Computed values

wurtzite GaN with Sr on 4.17% of the cation sites and Ti on 4.17% of the cation sites, stress-free, one quasi-random Ga44Sr2Ti2N48 cell | r2SCAN+rVV10 | Bader charge of N (average) -1.67 e